Calculated properties

Within GGA-PBEsol, AlGa3P2As2 (space group P-1) is found to have an energy of formation of -0.22 eV per atom.
Ni2GaSi (space group P4/mmm) was studied in MS-PBEl (remark: doubtful: it includes the strain energy of another functional's geometry), where its energy of formation equals -0.41 eV per atom.
Th$_2$Al$_2$C$_3$ (space group Pnnm) was studied in optPBE-vdW (remark: doubtful: it includes the strain energy of another functional's geometry), where its energy of formation equals -0.50 eV per atom.
HfVSn$_2$O$_8$ (space group Immm) was studied in vdW-DF2, where its energy of formation equals -2.51 eV per atom.
Within r²SCAN, LuAgTe2 (space group P-421m) is found to have an energy of formation of -1.01 eV per atom.
Within r²SCAN, Hf3Pd2NiGaAl2 (space group Amm2) is found to have an energy of formation of -0.73 eV per atom.
Sb$_4$SiSe$_7$S (space group R3m) was studied in PBEsol+D3, where its energy of formation equals -0.27 eV per atom.
Ba$_2$SrAl$_2$SnO$_9$ (space group P-3m1) was studied in vdW-DF (remark: doubtful: it includes the strain energy of another functional's geometry), where its energy of formation equals -2.72 eV per atom.